Calculated properties

| crystal | symmetry | system | method | remark | substitution energy [eV] |
|---|---|---|---|---|---|
| Cd2Zn2S3Se | Amm2 | Hg substituting for Zn, 1 in 8 | LDA | doubtful: it includes the strain energy of another functional's geometry | 1.0 |
| MgCd7SSe7 | P3m1 | Ga substituting for Cd (site 6 of 7), 1 in 21 | PBEsol | - | 0.8 |
| Ru2IrCo3 | Amm2 | In_{Ru} (site 1 of 2), 1 in 12 | PBEsol | - | 0.8 |
| CuCo2Te4 | I41/amd | P_{Te}, 1 in 16 | MACE-MPA-0 (machine-learned potential) | - | 0.3 |
| Y8P3Te4Se | R-3m | La_{Y} (next to 3 P and 3 Te), 1 in 16 | PET-MAD-S 1.6 (machine-learned potential) | - | -0.1 |
| Ti10Si7 | P-31m | Al_{Si} (12-fold site), 1 in 14 | LDA | doubtful: it includes the strain energy of another functional's geometry | 1.3 |
| 6R-TaS2 | R3m | Pd substituting for Ta (site 1 of 2), 1 in 8 | SevenNet-0 (machine-learned potential) | doubtful: it includes the strain energy of another functional's geometry | 2.1 |
| MoCu3Te4 | P-43m | P_{Te}, 1 in 16 | LDA | doubtful: it includes the strain energy of another functional's geometry | -0.5 |
| Y6MoO12 | R-3 | Ti_{Y}, 1 in 12 | r2SCAN | - | 1.4 |
| BaIr2Ga9 | P6/mmm | Pt_{Ir}, 1 in 4 | SevenNet-0 (machine-learned potential) | - | -0.2 |
| Pt3Cu8 | C2/m | Fe_{Pt} (next to 11 Cu and 1 Pt), 1 in 9 | PBEsol | - | 1.1 |
| TiIrRhIn | I-4m2 | Nb substituting for Ti, 1 in 8 | HSE06 | - | 1.0 |
| Co2Al5 | P63/mmc | Pd substituting for Al (next to 6 Al and 6 Co), 1 in 20 | PBEsol | - | 0.2 |
| Ge | - | S_{Ge}, 1 in 54 | vdW-DF2 | doubtful: it includes the strain energy of another functional's geometry | 0.4 |
| HfZrCr4 | F-43m | Sc_{Hf}, 1 in 4 | r2SCAN | - | 0.7 |
| AgIn2Po3At | P1 | Zn_{In} (next to 4 Po), 1 in 8 | optB88-vdW | doubtful: it includes the strain energy of another functional's geometry | 0.3 |
| Mo2V2S5Te3 | P3m1 | Sb_{Te} (site 1 of 3), 1 in 9 | HSE06 | doubtful: it includes the strain energy of another functional's geometry | 0.9 |
| Hf3Sn2S7Se3 | P3m1 | P_{Se} (site 3 of 3), 1 in 9 | r²SCAN+D3(BJ) | - | 2.0 |
| ZrGeO4 | C2/c | Ru_{Zr}, 1 in 4 | MS2 | doubtful: it includes the strain energy of another functional's geometry | 9.9 |
| ZnGeAs2 | P-4m2 | Al substituting for Ge, 1 in 8 | PET-OMAD-S (machine-learned potential) | - | -0.6 |
| inverse perovskite Ti3InN | - | Rh_{In}, 1 in 8 | PBEsol | doubtful | -0.9 |
| VW2B2 | P4/mbm | Hf_{V}, 1 in 6 | MACE-MPA-0 (machine-learned potential) | - | 1.0 |
| Sc5In2Al | Fmmm | Si_{Al}, 1 in 4 | PBEsol | doubtful: it relaxed to a cell whose proportions differ from the given one's by over 8% | -0.5 |
| L11 PtCu | R-3m | Ag substituting for Pt, 1 in 16 | r2SCAN | - | 0.8 |